MnP-type NiSi(010) with one adsorbed Al atom per cell, 114 Å² surface cell by r2SCAN + Boltzmann transport (remark: this method missed its lab check on pure metals) -> diffuseness 1 - p of electron scattering (share of drift momentum lost, 0 if specular) 0.738, added resistivity times thickness per surface of a thick film (averaged over current directions) 16.00 μΩ cm nm, added resistivity times thickness per surface of a thick film (current along [100]) 12.59 μΩ cm nm, added resistivity times thickness per surface of a thick film (current along [001]) 19.41 μΩ cm nm, diffuse-scattering cross-section per defect 39.2 Å², rise in resistivity times thickness over the clean surface's, scaled to one defect per nm² 8.51 μΩ cm nm
substitutional Pt at a top-layer Ni site of the Ni-terminated δ-Ni₂Si(100) surface, axes b < a < c by BEEF-vdW on rescaled rev-vdW-DF2 geometries (remark: the same calculation in rev-vdW-DF2 missed its lab check on pure metals; run without spin, though it may be magnetic) -> segregation energy (from the like site 4.4 Å deep, negative if this site is favored) -0.39 eV
amorphous InGaZnO4, O atom (bonded to 1 In and 2 Ga; 3.00 Å from the defect) at interstitial H (charge -1; as a hydroxyl; nearest metals Ga at 2.5 Å, Zn at 2.7 Å, In at 3.0 Å, In at 3.2 Å and Zn at 3.6 Å) by HSE06 on r2SCAN geometries (remark: such values missed their lab check; a learned potential made the glass; metals trap two of the electrons, and in HSE06 such forms are almost never as stable as charge +1; includes a lasting rearrangement of the glass) -> quadrupole coupling C_Q of ¹⁷O 5.74 MHz
ion-pair production in the gas phase (e + HfH₂F → HfH₂⁺ + F⁻ + e) by PBE0-D3(BJ)//ωB97X-D3(BJ) (remark: not checked against measurements; a structure keeps a stray imaginary mode) -> thermochemical threshold energy at 0 K 10.80 eV
4H-SiC with SiO₂ films on its polar faces, C atom (bonded to 1 C at 1.67 Å and 3 Si at 1.93 to 1.94 Å; bonded to the added C; 5.9 Å into the 4H-SiC from the interface at the C face (000-1) of 4H-SiC) at C on Si's site (charge 0; 6.4 Å into the 4H-SiC from the interface at the C face (000-1) of 4H-SiC) in a stack by r2SCAN ΔSCF on HSE06 geometries (remark: atoms' shifts narrowly missed their lab check; one small model of the interface) -> core-level C 1s binding-energy shift (relative to the same atom without the defect) 0.65 eV
reaction RuCp2(g) + 10 NH3(g) → Ru(s) + 10 HCN(g) + 15 H2(g) by optB88-vdW//rev-vdW-DF2 (remark: this method missed its lab check, putting depositions too far uphill) -> electronic reaction energy 18.99 eV, reaction free energy with each gas at 1 bar (200 °C) 6.39 eV, reaction free energy with each gas at 1 bar (300 °C) 4.49 eV, reaction free energy with each gas at 1 bar (400 °C) 2.54 eV
amorphous Si₃N₄, surface groups: 4.3 NH₂/nm² + 4.3 NH/nm², MoF6 adsorbed, 1.16 nm² cell by r2SCAN+rVV10 (remark: one patch of a glass that a learned potential made; the slab has a lower form) -> change in the cell's dipole moment on adsorption (positive if its positive end points outward) -0.67 e Å, zero-point correction to the adsorption energy 0.10 eV, harmonic entropy of adsorption (250 °C, 1 bar) -183 J/(mol K)
the reaction 3 Ir(EtCp)(cod)(g) + 5/2 Si2H6(g) → Ir3Si5(s) + 3 cyclo[C(CHCH3)CHCHCHCH](g) + 3 CHCCCH(g) + 6 C2H2(g) + 18 H2(g), cod: 1,5-cyclooctadiene by ωB97M(2) with measured sublimation enthalpies and rev-vdW-DF2's formation energy of the solid (remark: the same calculation in ωB97M-V missed its lab check) -> reaction enthalpy at 298 K 26.72 eV
water attack on SiF₃-H with Si–H bond rupture in aqueous media, 3 further explicit waters, in pure water, associative path by ωB97M-V/SMD//B3LYP-D4 (remark: this method missed its lab check) -> Gibbs energy of the reactant complex relative to the separated reactants (25 °C) 24.3 kJ/mol, Gibbs energy of the first intermediate relative to the separated reactants (adduct, 25 °C) 7.8 kJ/mol, Gibbs energy of the second intermediate relative to the separated reactants (adduct, 25 °C) 10.1 kJ/mol, Gibbs energy of the third transition state relative to the separated reactants (Si-H breaks and 2 H transfers, 25 °C) 64.2 kJ/mol, Gibbs energy of the product complex relative to the separated reactants (25 °C) -68.5 kJ/mol
amorphous In-Ga-Zn oxide (In:Ga:Zn = 4:1:1), O atom (neighbours Ga at 1.94 Å (which has 5 O), Zn at 2.05 Å (4 O), In at 2.21 Å (5 O), In at 2.23 Å (6 O); 2.57 Å from the defect) at an O vacancy (charge +2; the missing O was bonded to 3 In and 1 Zn; nearest metals Zn at 2.1 Å, In at 2.4 Å, In at 2.7 Å, In at 2.8 Å and Ga at 3.2 Å), 1 eV broadening, energy scale calibrated to ZnO's measured peak by r2SCAN with a full core hole (remark: such values missed their lab check; a learned potential made the glass; includes a lasting rearrangement of the glass) -> onset of the O K-edge absorption (where the cross-section reaches 0.25 Mb) 531.85 eV, centroid of the O K-edge absorption (over 528 to 548 eV) 538.25 eV, peak energy of the O K-edge absorption (1st of 2 peaks) 534.4 eV, peak energy of the O K-edge absorption (2nd of 2 peaks) 539.3 eV
α-cristobalite SiO₂(101) with single silanols (one OH per surface Si) at 4.9 per nm², reaction O-Hf(NEtMe)2(OH)* + H2O → O-Hf(NEtMe)(OH)2* + HNEtMe (co-reactant's ligand exchange; following O-H* + Hf(NEtMe)4 → O-Hf(NEtMe)3* + HNEtMe and then O-Hf(NEtMe)3* + H2O → O-Hf(NEtMe)2(OH)* + HNEtMe; the grafted Hf is bonded to one O and one OH of the surface), 1.63 nm² cell by r2SCAN+rVV10 -> length of the new Hf-O bond in the product 1.94 Å
the reaction Si3H8* → SiH3SiH2SiH2* + H* on Si/Ti-terminated C54-TiSi2(131) (axes a < b < c) by rev-vdW-DF2 (remark: this method missed its lab check; it probably has a faster way to split) -> activation barrier from the adsorbed reactant 0.12 eV, energy of the transition state relative to the gas-phase reactant -2.12 eV
cubic GaAs, Re substituting for Ga by DD-RSH-CAM -> zero phonon line (electron capture at charge +1) 1.29 eV, relaxation energy (electron capture at charge +1) 0.10 eV, emission peak if radiative (electron capture at charge +1) 1.20 eV, emission width at 300 K (electron capture at charge +1) 0.17 eV
rutile SnO₂ (P4₂/mnm), pair made of the Sn vacancy and F substituting for O, charge -2, spin 1/2, about C1 symmetry, nucleus: F with 2 Sn at 2.05 to 2.07 Å, part of the defect, 4.54 Å from the atom with the most spin by PBEsol on HSE06 geometries (remark: in a test radical the isotropic part was over 25% off the all-electron value) -> isotropic ¹⁹F hyperfine coupling a -0.31 MHz, axial ¹⁹F hyperfine coupling b (A∥ = a + 2b) 0.75 MHz
isolated neutral B–In diatomic system, lowest electronic state found, spin-unrestricted by scalar-relativistic r2SCAN -> expectation value of S² (0.4 Å apart) 0.00, expectation value of S² (0.45 Å apart) 2.01, expectation value of S² (0.5 Å apart) 2.01, expectation value of S² (0.6 Å apart) 2.01, expectation value of S² (0.7 Å apart) 2.01, expectation value of S² (0.8 Å apart) 2.01
OH-terminated a-WO₃ (4.1 OH/nm²) as a model for tungsten native oxide, reaction MoO2Br2 → MoO2Br* + Br*, 1.46 nm² cell, gas at 10 Pa by transition-state theory on HSE06-D3(BJ)//r2SCAN+rVV10 (remark: r2SCAN+rVV10 missed its lab check on sticking probabilities; a lower path may exist; a structure isn't fully relaxed; one patch of a glass that a learned potential made; the product can fall back, so it assumes a further step that takes 1 s; the saddle may be that of another motion; with estimated vibrations) -> log10 of the net rate per site in s⁻¹, ignoring competing reactions (150 °C) -5.7, log10 of the net rate per site in s⁻¹, ignoring competing reactions (250 °C) -7.4, log10 of the net rate per site in s⁻¹, ignoring competing reactions (350 °C) -8.5, log10 of the net rate per site in s⁻¹, ignoring competing reactions (450 °C) -9.3
B-Nb₂O₅ (C2/c), Mo substituting for Nb by r2SCAN with HSE06 band edges (remark: less sure for a partly filled d or f shell; a charge may not be stable; the host's gap is unsure) -> transition level above valence band (0/-1) 3.56 eV, transition level below conduction band (0/-1) 0.50 eV, transition level above valence band (-1/-2) 3.60 eV, transition level below conduction band (-1/-2) 0.46 eV
F-terminated amorphous Al₂O₃ (7.2 F nm⁻²), HfCl4 adsorbed, 1.11 nm² cell by transition-state theory on rev-vdW-DF2//r2SCAN+rVV10 (remark: not checked against measurements; includes a rearrangement of the surface; one patch of a glass that a learned potential made; the slab has a lower form) -> Arrhenius activation energy of molecular desorption (250 °C) 1.02 eV, log10 of the rate constant of molecular desorption in s⁻¹ (150 °C) 5.7, log10 of the rate constant of molecular desorption in s⁻¹ (250 °C) 8.1, log10 of the rate constant of molecular desorption in s⁻¹ (350 °C) 9.6, log10 of the rate constant of molecular desorption in s⁻¹ (450 °C) 10.7
PO_ads → O_ads + P_ads on the (211) surface of rhodium by RPBE//rev-vdW-DF2 (remark: not checked against measurements) -> reaction energy (each species adsorbed separately) -0.10 eV
dissociative (e,2e) ionization of gas-phase Zr(NH₂) to Zr⁺ and neutral NH₂ by PBE0-D3(BJ)//ωB97X-D3(BJ) (remark: not checked against measurements; a ground state's spin is unsure; an atom's spin-orbit lowering may be too small) -> thermochemical threshold energy at 0 K 10.33 eV
a-In–Ga–Zn–O with cation ratio In:Ga:Zn = 2:2:1, In atom (bonded to 6 O; to 5 O without the defect; 3.24 Å from the defect) at interstitial H (charge -1; as a hydroxyl; nearest metals In at 2.5 Å, In at 2.7 Å, Ga at 2.8 Å, In at 2.8 Å and In at 2.9 Å) by r2SCAN meta-GGA (remark: such values missed their lab check, which had only other elements; a learned potential made the glass; metals trap two of the electrons, and in HSE06 such forms are almost never as stable as charge +1) -> quadrupole coupling C_Q of ¹¹⁵In -305 MHz, field-gradient asymmetry η 0.44
the gas-phase ion-pair formation e⁻ + GeClBr → GeCl⁺ + Br⁻ + e⁻ by PBE0-D3(BJ)//ωB97X-D3(BJ) (remark: not checked against measurements) -> thermochemical threshold energy at 0 K 7.66 eV
aqueous conversion of [Co(NH3)2(OH)(H2O)3]⁺ (octahedral, quartet) to [Co(NH3)2(OH)(H2O)]⁺ (tetrahedral, quartet), balanced by liquid water by ωB97M-V/SMD//B3LYP-D4 with no outer waters (remark: not checked against measurements) -> standard Gibbs energy change at 25 °C -12.2 kJ/mol
ZrC (Fm-3m), Ru substituting for Zr by RPBE on r2SCAN geometries (remark: not checked against measurements) -> solution energy (against bulk Ru and bulk Zr) 4.07 eV